Simulation summary

We ran r2SCAN on ErYbMg$_{2}$ (P4/mmm) (remark: 4f moments left out) and found that its magnetic moment per atom is 0.1 μB/atom.
We ran r2SCAN on KTlSe (P2$_{1}$/m) and found that its magnetic moment per atom is 0.0 μB/atom.
When La$_{2}$MgNi$_{2}$ (P4/mbm) is calculated with r2SCAN, the magnetic moment per atom is 0.0 μB/atom.
We ran rev-vdW-DF2 on AlICl$_{6}$ (C2) and found that its magnetic moment per atom is 0.0 μB/atom.
When cubic lithium bismuthide is calculated with r2SCAN+rVV10, the magnetic moment per atom is 0.0 μB/atom.
When ZrNiAs (Pnma) is calculated with r2SCAN, the magnetic moment per atom is 0.0 μB/atom.
When PrAcO$_{2}$Te (Pmmn) is calculated with r2SCAN (remark: 4f moments left out), the magnetic moment per atom is 0.0 μB/atom.
When Bi$_{2}$ZnTe$_{4}$ (C2) is calculated with r2SCAN+D4, the magnetic moment per atom is 0.0 μB/atom.
We ran r2SCAN on YPd$_{2}$Ga (Fm$\bar{3}$m) and found that its magnetic moment per atom is 0.0 μB/atom.
When cadmium iodate (Pca2$_{1}$) is calculated with r2SCAN, the magnetic moment per atom is 0.0 μB/atom.
We ran r2SCAN on InGaS$_{2}$ (P$\bar{1}$) and found that its magnetic moment per atom is 0.0 μB/atom.
When BaTl4 (I4/mmm) is calculated with r2SCAN, the magnetic moment per atom is 0.0 μB/atom.
We ran PBEsol on Th$_{2}$AgSb$_{3}$ (P$\bar{4}$m2) and found that its magnetic moment per atom is 0.0 μB/atom.
When LaRh$_{3}$B$_{2}$ (P6/mmm) is calculated with r2SCAN, the magnetic moment per atom is 0.0 μB/atom.
When MgIn$_{2}$SiP$_{4}$ (I$\bar{4}$2m) is calculated with r2SCAN, the magnetic moment per atom is 0.0 μB/atom.
We ran r2SCAN on CaOsSi$_{3}$ (I4mm) and found that its magnetic moment per atom is 0.0 μB/atom.
When Ca3Tl (Fm-3m) is calculated with r2SCAN, the magnetic moment per atom is 0.0 μB/atom.
When Ba$_{2}$SrTaO$_{5}$(OH) (P1) is calculated with r2SCAN, the magnetic moment per atom is 0.0 μB/atom.
We ran r2SCAN on LaScBe4C4 (P4/mmm) and found that its magnetic moment per atom is 0.0 μB/atom.
We ran r2SCAN on Li7Cu5Ta4O16 (P2) and found that its magnetic moment per atom is 0.0 μB/atom.
When Ta$_{3}$GaB$_{4}$ (Pmmn) is calculated with r2SCAN, the magnetic moment per atom is 0.0 μB/atom.
When Cs$_{2}$TiGe$_{3}$O$_{9}$ (R32) is calculated with r2SCAN+rVV10, the magnetic moment per atom is 0.0 μB/atom.
We ran r2SCAN on AcPdSn (Imm2) and found that its magnetic moment per atom is 0.0 μB/atom.
When CdCrS2 (I212121) is calculated with r2SCAN, the magnetic moment per atom is 1.0 μB/atom.
We ran rev-vdW-DF2 on BaN2 (P3121) and found that its magnetic moment per atom is 0.0 μB/atom.
We ran r2SCAN+rVV10 on rubidium trisulfide (Cmc2$_{1}$) and found that its magnetic moment per atom is 0.0 μB/atom.
We ran r2SCAN on Al3BS6 (P1) and found that its magnetic moment per atom is 0.0 μB/atom.
When TlScMo$_{2}$O$_{8}$ (P$\bar{3}$m1) is calculated with r2SCAN+rVV10, the magnetic moment per atom is 0.0 μB/atom.
When Zr$_{2}$TiTe$_{2}$ (I4/mmm) is calculated with r2SCAN+D4, the magnetic moment per atom is 0.0 μB/atom.
We ran r2SCAN+rVV10 on Sr2MgO2Cl2 (I4/mmm) and found that its magnetic moment per atom is 0.0 μB/atom.
When KSnH$_{3}$ (R3m) is calculated with r2SCAN, the magnetic moment per atom is 0.0 μB/atom.
When YCoSn (Pnma) is calculated with r2SCAN, the magnetic moment per atom is 0.0 μB/atom.